{"compound": "bare Al(110) following bromine adsorption, 8.9 × 10¹⁴ cm⁻² Br added", "system": "0.90 nm² supercell", "method": "rev-vdW-DF2//r2SCAN+rVV10", "remark": "a rebuilt layer, which a real surface needn't reach; r2SCAN+rVV10 missed its lab check on level shifts", "work function (WF) [eV]": 5.58, "work function shift with respect to the unmodified surface [eV]": 1.32}
{"compound": "H-covered RuAl(110) surface with Al/Ru termination (atomic H adlayer)", "system": "supercell area of 1.01 nm²", "method": "rev-vdW-DF2", "Φ at 9.9 adsorbates per nm² [eV]": 5.05, "mean Bader charge per adsorbate at 9.9 per nm² [e]": -0.37, "Φ at 11.8 adsorbates per nm² [eV]": 5.05, "mean Bader charge per adsorbate at 11.8 per nm² [e]": -0.36, "Φ at 13.8 adsorbates per nm² [eV]": 5.07, "mean Bader charge per adsorbate at 13.8 per nm² [e]": -0.36}
{"compound": "bare Ru(0001) following fluorine adsorption, 15.9 × 10¹⁴ cm⁻² F added", "system": "0.76 nm² supercell", "method": "rev-vdW-DF2//r2SCAN+rVV10", "remark": "r2SCAN+rVV10 missed its lab check on level shifts", "work function (WF) [eV]": 7.49, "work function shift with respect to the unmodified surface [eV]": 2.26}
{"compound": "pseudomorphic Co film on Cu(100)", "system": "3 ML thick", "method": "r2SCAN+rVV10", "workfunction [eV]": 4.39, "minimum first-layer–substrate Cu distance [Å]": 2.53, "Bader atomic charge averaged over the first layer [e]": 0.07, "unsigned Hirshfeld spin moment per atom in the outermost layer [μB]": 1.96, "d-band center of the topmost atomic layer (EF = 0) [eV]": -1.67}
{"compound": "nickel monoaluminide", "space_group": "Pm-3m", "system": "unsupported (110) film with a thickness of 1.82 nm, made, slab of 9 atomic layers, ordered H adlayer (8.6 atoms/nm²) on the top surface", "method": "PBEsol on rescaled r2SCAN geometries", "remark": "this method missed its lab check on elements' work functions", "mean work function φ (upper and lower surfaces) [eV]": 4.61}
{"compound": "C-covered Ti5Si3(0001) surface with Si/Ti termination (atomic C adlayer)", "system": "supercell area of 1.44 nm²", "method": "rev-vdW-DF2", "remark": "the surface itself rearranges; the program warned about an electronic state", "Φ at 4.2 adsorbates per nm² [eV]": 4.59, "mean Bader charge per adsorbate at 4.2 per nm² [e]": -2.14, "Φ at 8.3 adsorbates per nm² [eV]": 4.71, "mean Bader charge per adsorbate at 8.3 per nm² [e]": -2.12}
{"compound": "niobium disilicide", "space_group": "P6222", "system": "free-standing [10-10] nanowire (d = 0.45 nm), wire stoichiometry Nb3Si6, 9 atoms in the 1D unit cell", "method": "RPBE on rescaled r2SCAN geometries", "remark": "this method missed its lab check on elements' work functions; partly reconstructed from the ideal cut", "WF [eV]": 4.44}
{"compound": "Al3Sc", "space_group": "Pm-3m", "system": "free-standing 0.55 nm diameter [110] nanowire, 8 atoms per repeat, as Al6Sc2", "method": "RPBE on rescaled r2SCAN geometries", "remark": "this method missed its lab check on elements' work functions", "WF [eV]": 3.42}
{"compound": "W", "space_group": "Im-3m", "system": "free-standing 0.8 nm diameter [110] nanowire, 14 atoms per repeat", "method": "r²SCAN", "remark": "this method missed its lab check on elements' work functions; magnetic here, unlike the bulk, perhaps spuriously", "WF [eV]": 3.96}
{"compound": "F/Mo(321) adlayer system with atomic F", "system": "supercell area of 1.11 nm²", "method": "rev-vdW-DF2", "remark": "the surface itself rearranges; may be far too high, as forms that rebuild the surface were set aside", "Φ at 21.6 adsorbates per nm² [eV]": 6.94, "mean Bader charge per adsorbate at 21.6 per nm² [e]": -0.63, "Φ at 23.4 adsorbates per nm² [eV]": 6.98, "mean Bader charge per adsorbate at 23.4 per nm² [e]": -0.63}
{"compound": "cobalt monosilicide", "space_group": "P213", "system": "unsupported (110) film with a thickness of 1.24 nm, made, slab of 24 atomic layers with two silicon-terminated surfaces, each cleaved 0.58 Å above the subsurface Co/Si layer", "method": "PBEsol on rescaled r2SCAN geometries", "remark": "this method missed its lab check on elements' work functions", "WF [eV]": 5.03}
{"compound": "cobalt aluminide", "space_group": "Pm-3m", "system": "unsupported (110) film with a thickness of 0.2 nm, made, thickness of 1 atomic plane", "method": "RPBE on rescaled PBEsol geometries", "remark": "this method missed its lab check on elements' work functions", "WF [eV]": 4.24}
{"compound": "bare Pt(111)", "system": "full inhibitor layer of ethanol (bound by EtOH → C2H5O* + ½ H2), 1.67 nm² cell, 4.2 molecules per nm²", "method": "r2SCAN+rVV10", "surface work function [eV]": 4.47}
{"compound": "initially bare Ir(111), after adsorbing 1.3 H per nm²", "system": "0.76 nm² cell", "method": "r2SCAN+rVV10", "remark": "this method missed its lab check on level shifts", "work function (WF) [eV]": 5.62, "work function shift with respect to the unmodified surface [eV]": -0.03}
{"compound": "an adlayer of PF3 on Ni/Si-terminated NiSi(111)", "system": "1.16 nm² cell", "method": "rev-vdW-DF2", "Φ at 0.9 adsorbates per nm² [eV]": 4.95, "mean Bader charge per adsorbate at 0.9 per nm² [e]": -0.03, "Φ at 1.7 adsorbates per nm² [eV]": 4.98, "mean Bader charge per adsorbate at 1.7 per nm² [e]": -0.02, "Φ at 2.6 adsorbates per nm² [eV]": 5.04, "mean Bader charge per adsorbate at 2.6 per nm² [e]": -0.02}
{"compound": "ruthenium monosilicide", "space_group": "Pm-3m", "system": "free-standing [110] nanowire (d = 0.78 nm), wire stoichiometry Ru8Si8, 16 atoms in the 1D unit cell", "method": "r²SCAN", "remark": "this method missed its lab check on elements' work functions; magnetic here, unlike the bulk, perhaps spuriously", "WF [eV]": 4.53}
{"compound": "bare Ni(111) following sulfur adsorption, 6.4 × 10¹⁴ cm⁻² S added", "system": "0.62 nm² supercell", "method": "RPBE//r2SCAN+rVV10", "remark": "its electronic state is in doubt; r2SCAN+rVV10 missed its lab check on level shifts", "work function (WF) [eV]": 5.25, "work function shift with respect to the unmodified surface [eV]": 0.33}
{"compound": "IrAl", "space_group": "Pm-3m", "system": "unsupported (110) film with a thickness of 1.06 nm, made, slab of 5 atomic layers, ordered F adlayer (7.9 atoms/nm²) on the top surface", "method": "PBEsol on rescaled r2SCAN geometries", "remark": "this method missed its lab check on elements' work functions", "mean work function φ (upper and lower surfaces) [eV]": 5.59}
{"compound": "pseudomorphic Pt film on Nb(110)", "system": "1 ML thick", "method": "r2SCAN+rVV10", "workfunction [eV]": 4.56, "minimum first-layer–substrate Nb distance [Å]": 2.68, "Bader atomic charge averaged over the first layer [e]": -0.58, "unsigned Hirshfeld spin moment per atom in the outermost layer [μB]": 0.00, "d-band center of the topmost atomic layer (EF = 0) [eV]": -2.56}
{"compound": "initially bare TiN(100), after replacing 1.4 N per nm² by 2 O each", "system": "0.71 nm² cell", "method": "RPBE//r2SCAN+rVV10", "remark": "a rebuilt layer, which a real surface needn't reach", "work function (WF) [eV]": 3.90, "work function shift with respect to the unmodified surface [eV]": 1.26}
{"compound": "copper dialuminide", "space_group": "I4/mcm", "system": "unsupported (110) film with a thickness of 0.57 nm, made, atomic layers: 5, termination: Al on both faces, as-cut spacing to next Al layer: 1.35 Å, adsorbate: ordered O on top face, coverage: 4.9 atoms/nm²", "method": "r²SCAN", "remark": "this method missed its lab check on elements' work functions", "mean work function φ (upper and lower surfaces) [eV]": 4.97}
{"compound": "pseudomorphic Ni film on Au(110)", "system": "2 ML thick", "method": "r2SCAN+rVV10", "remark": "two layers have merged into one denser, buckled layer", "workfunction [eV]": 5.04, "minimum first-layer–substrate Au distance [Å]": 2.70, "Bader atomic charge averaged over the first layer [e]": 0.16, "unsigned Hirshfeld spin moment per atom in the outermost layer [μB]": 0.91, "d-band center of the topmost atomic layer (EF = 0) [eV]": -1.80}
{"compound": "1T-TiS2 monolayer, free-standing, with one top-side S point vacancy and one Ti atom", "system": "binding site reached from above, in-plane periodic sheet, 47 atoms per cell excluding the adatom", "method": "r2SCAN+rVV10", "work function of the face carrying the atom [eV]": 5.29}
{"compound": "niobium arsenide", "space_group": "I41md", "system": "unsupported (001) film with a thickness of 0.59 nm, made, 4-atomic-layer slab, asymmetric termination, ordered Cl adsorption on the Nb-terminated top side at a coverage of 8.3 × 10¹⁴ atoms/cm²", "method": "r²SCAN", "remark": "this method missed its lab check on elements' work functions", "mean work function φ (upper and lower surfaces) [eV]": 5.32}